Calculated properties

Calculations on N-vacancy defect near the interface between Si3N4 and Si(001) (0.5 Å into the Si from interface 2, total charge +1, reaction: among the atoms of the N vacancy + H2, a step that breaks Si-Si and H-H and forms Si-H, Si-H and Si-H) with HISS (remark: one path at one site in one model; not checked against measurements) yield a reaction energy (final less initial state) of -1.17 eV.

With HSE06 hybrid DFT, we obtain for a nearest-neighbor S(O)–Ca(Hf) pair in monoclinic HfO2 (charge +1, spin 1/2, on the O site with 3 Hf at a mean 2.08 Å, about C1 symmetry, nucleus: O with 1 S at 1.64 Å, 2 Hf at 2.19 to 2.26 Å and 1 Ca at 2.38 Å, 1.64 Å from the atom with the most spin) (remark: this charge is never the stable one) a net p spin on the atom (in its PAW sphere) of 0.115 electrons.

Calculations on the reaction Li(DME)* + F* → Li vacancy + LiF(DME)(g) (DME = 1,2-dimethoxyethane) at a top Li atom (originally bonded to 5 F) on LiF(100) (A = 1.18 nm² per surface cell) with RPBE//r2SCAN+rVV10 (remark: not checked against measurements) yield a desorption energy of the etch product of 2.14 eV.

With BEEF-vdW on rescaled rev-vdW-DF2 geometries, we obtain for outdiffusion of oxygen at the NiAl(100) surface with Al termination (10.6 O/nm² adlayer (7 per cell), initial state: weakest-bound atom at its most stable site up to 2.15 Å deep, final state: at its most stable surface site, others adsorbed throughout) (remark: not checked against measurements; the layer reconstructs the surface, and other reconstructions may be lower; a whole plane shifted sideways, so it may depend on the slab's size; metastable, as a structure with a displaced host atom lies lower; a lower minimum on the inner side makes the barrier from there higher; the saddle leads to a state with a displaced host atom; not the effective barrier, as the route passes a lower minimum that would trap the atom) an energy of the saddle point relative to the starting site (without zero-point energy) of 0.02 eV.

Calculations on boron diffusing interstitially in Ti2N in #136 (at the highest-energy transition state for diffusion along [001], B coordinated by 4 Ti and 4 N) with r2SCAN meta-GGA yield a vibrational energy ħω of B in the fixed host (lower of two modes across the path) of 88 meV and a vibrational energy ħω of B in the fixed host (higher of two modes across the path) of 88 meV.

With r2SCAN+rVV10, we obtain for layered hexagonal (held flat) ZnO with Ce on 2.08% of the cation sites and compensating vacancies on 2.08% of the cation sites (stress-free, one quasi-random Zn46CeO48 cell) (remark: not checked against measurements) a lattice constant a of 3.410 Å and a lattice constant c of 4.455 Å.

Calculations on the reaction Zr(CH3O)(MeCp)2(CH3)(g) + 3 Al(CH3)3(g) → ZrAl3(s) + 7/3 cyclo[C(CH2)CHCHCHCH](g) + CO(g) + 1/2 H2(g) + 8 CH4(g) with optB88-vdW//rev-vdW-DF2 (remark: this method missed its lab check, putting depositions too far uphill) yield an electronic reaction energy of 2.39 eV, a reaction free energy with each gas at 1 bar (200 °C) of -1.92 eV, a reaction free energy with each gas at 1 bar (300 °C) of -2.75 eV and a reaction free energy with each gas at 1 bar (400 °C) of -3.55 eV.

Calculations on TiCl4* + SiH3* -> TiCl3* + SiH3Cl* on Si/Ti-terminated Ti5Si3 (0001) with optB88-vdW//rev-vdW-DF2 (remark: the same calculation in rev-vdW-DF2 missed its lab check; the program warned about an electronic state; a much lower path may exist; only an estimate, as no saddle converged; further bonds break past the saddle) yield an activation barrier from the separately adsorbed reactants of 3.00 eV.

With r2SCAN ΔSCF on r2SCAN+rVV10 geometries, we obtain for an N atom (in C2H6NSb; bonded to 2 C and Sb) of the adsorbed product of the step O-Sb(NMe2)2* + H → O-Sb(NMe2)* + HNMe2 (earlier: Sb(NMe2)3 binds at O-H and loses NMe2 as HNMe2) on α-cristobalite SiO2(101) with 4.9 single silanols per nm² (coverage 0.61 per nm²) (remark: not checked against measurements; the product may have lower forms; less sure, as electrons probably drifted into a level that the hole pulls down) a core-level N 1s binding-energy shift (relative to N bonded to 2 C and Sb in gaseous Sb(NMe2)3) of 0.37 eV and a final-state (screening) part of the N 1s shift (relative to N bonded to 2 C and Sb in gaseous Sb(NMe2)3) of -0.64 eV.

Calculations on the reaction Pb(C2H5)* + F* + C2H6(g) → Pb(C2H5)2* + HF(g) at a top Pb atom (originally bonded to 7 F) on β-PbF2(111) (1.35 nm² cell) with RPBE//r2SCAN+rVV10 (remark: not checked against measurements; a state may be metastable; includes a rearrangement of the surface; may include a rearrangement of the surface) yield a reaction energy of the ligand's uptake of 1.80 eV.

Calculations on an O atom (bonded to 1 In, 1 Ga and 2 Zn; 3.17 Å from the defect) at an O vacancy with one H 4.2 Å away (charge -1; as H on metal; the missing O was bonded to 2 In and 1 Zn; the metals nearest to the vacant site are In at 1.6 Å, In at 1.8 Å, Zn at 2.2 Å, Zn at 2.6 Å and In at 3.4 Å) in InGaZnO4 (amorphous, low density, 5.24 g/cm³) with r2SCAN meta-GGA (remark: such values missed their lab check; a learned potential made the glass; metals trap two of the electrons, and in HSE06 such forms are almost never as stable as charge +1) yield a quadrupole coupling C_Q of ¹⁷O of 3.12 MHz and a field-gradient asymmetry η of 0.55.

Calculations on the reaction Si2H5* → SiH2* + SiH3* (decomposition of an adsorbed fragment; the group's SiH3 moves to a surface Si atom that is two bonds from its site, and its Si atom bonds to a surface Ge atom that is two bonds from its site) at the two atoms of one dimer (Si-Si2H5 and Si-H) on otherwise clean Si0.5Ge0.5(001)-2×1 with its in-plane lattice constant fixed to that of Si (strain −2.0%) (lateral cell area of 2.36 nm²) with r2SCAN+rVV10 (remark: one random arrangement of the alloy; the reference surface isn't in its lowest form) yield a Si-Si distance at the transition state (a bond that the reaction forms) of 3.00 Å, a Si-Ge distance at the transition state (a bond that the reaction forms) of 2.76 Å, a Si-Si distance at the transition state (a bond that the reaction breaks) of 3.27 Å and a lower bound on the transition state's imaginary frequency of 143 cm-1.

With HSE06 on r2SCAN geometries, we obtain for an O atom (bonded to 3 In at 2.08 to 2.33 Å) in amorphous In-Ga-Zn oxide (In:Ga:Zn = 4:1:1) (defect-free, quenched sample 7) (remark: such values missed their lab check; a learned potential made the glass) a quadrupole coupling C_Q of ¹⁷O of -2.69 MHz.

Calculations on the Si-Si bond-breaking attack of HF2⁻(aq) on the Si(SiH3)F2-SiH3 cluster model of silicon (explicit solvation by 2 further H2O, 1 mol dm⁻³ etchant, by an associative mechanism) with ωB97M-V/C-PCM//B3LYP-D4 (remark: this method missed its lab check; in ωB97M-V/SMD it lies below a neighboring minimum, so is no barrier from that side) yield a Gibbs energy of the first transition state relative to the separated reactants (Si-F forms, 25 °C) of 14.7 kJ/mol and a Gibbs energy of the third transition state relative to the separated reactants (Si-O forms and 3 H transfers, 25 °C) of 46.6 kJ/mol.

With TASK, we obtain for C dangling bond back-bonded to three C atoms near the SiO2/diamond(111) interface (0.9 Å into the diamond from interface 1) (remark: one site in one model; the same calculation in HSE06 failed its lab check on Si and SiC) an effective correlation energy U (charge 0) of 2.96 eV.

Calculations on a freestanding (011)-oriented ZrO2 thin film 10 cation layers thick, cut from the ferroelectric orthorhombic Pca2_1 phase (polar axis [001], no adsorbates) with PBEsol on r2SCAN+rVV10 geometries (remark: not checked against measurements; it may have no barrier to the lower form; only metastable) yield a vacuum level at the polarization's positive face minus that at its negative face of -1.73 eV.

With r2SCAN meta-GGA, we obtain for the point defect K(i) in rutile GeO2 (at the energy minimum of the migration path) (remark: not checked against measurements) a lowest principal value of the elastic dipole (positive if it expands the crystal) (charge +1, Fermi level at the valence band top) of 13.9 eV, a middle principal value of the elastic dipole (positive if it expands the crystal) (charge +1, Fermi level at the valence band top) of 44.5 eV and a highest principal value of the elastic dipole (positive if it expands the crystal) (charge +1, Fermi level at the valence band top) of 44.5 eV.

Calculations on a supported Co_3 cluster on bare m-WO3(001) (most stable 3D or vertical isomer) with r2SCAN+rVV10 (remark: an atom lies within the surface) yield a shortest Co-Co distance within the cluster of 2.30 Å, a shortest distance to a surface O atom of 1.94 Å, a net Bader charge on the cluster of 1.67 e, a net Hirshfeld spin moment on the cluster of 6.9 μB and an adhesion energy against the free cluster frozen in this shape (positive if bound) of 6.04 eV.

With r2SCAN ΔSCF, we obtain for an O atom (neighbours In at 2.14 Å (which has 5 O), In at 2.17 Å (6 O), In at 2.19 Å (5 O), In at 2.25 Å (5 O); 2.91 Å from the defect) at an O vacancy (charge +2; the missing O was bonded to 2 In and 2 Zn; nearest metals Zn at 2.0 Å, In at 2.2 Å, Zn at 2.3 Å, In at 2.4 Å and In at 3.6 Å) in a-InZnO (In:Zn = 2:1) (remark: not checked against measurements; a learned potential made the glass; includes a lasting rearrangement of the glass; without the cell's charged background, about 0.2 eV higher per unit of positive charge) a core-level O 1s binding-energy shift (relative to its element's mean in the defect-free film) of 0.68 eV.

Calculations on strontium interstitial in amorphous La2O3 (electron chemical potential at midgap) with r2SCAN+rVV10 on r2SCAN geometries (remark: not checked against measurements; a learned potential made the glass) yield a most stable charge state of 2 e.

Calculations on the first intermediate in the aqueous cleavage of the Ge-Ge bond of Ge(GeH3)(OH)F-GeH3 (a cluster model of germanium) by HF (3 further explicit waters, etchant at 1 mol/L, associative path; at this point: adduct) with B3LYP-D4/C-PCM yield a Ge-Ge distance (bond to the leaving group) of 2.443 Å.

With r2SCAN-D4/SMD//B3LYP-D4, we obtain for the aqueous cleavage of the Si-Si bond of SiH(SiH3)2-SiH3 (a cluster model of silicon) by HF2⁻ (1 further explicit water, etchant at 1 mol/L, an alternative to the lowest path found, associative path) (remark: this method missed its lab check; with so few waters the barrier may be far off) a Gibbs energy barrier at 25 °C (largest rise from the reactants or any minimum reached first) of 114.0 kJ/mol.

Calculations on an O atom (bonded to 2 Ga and 2 Zn at 1.89 to 2.05 Å) in amorphous phase of In-Ga-Zn-O with 2:3:1 cation stoichiometry (pristine, quenched model 6) with HSE06 on r2SCAN geometries (remark: such values missed their lab check; a learned potential made the glass) yield a quadrupole coupling C_Q of ¹⁷O of -1.60 MHz.

With r2SCAN meta-GGA, we obtain for Au on Si's site next to interstitial Mn in diamond cubic Si in Fd-3m (net spin 3 μB at charge +1 and 4 μB at charge 0) (remark: may be a broken-symmetry spin state; this method missed its lab check) a transition level above valence band (+1/0) of 0.31 eV and a transition level below conduction band (+1/0) of 0.46 eV.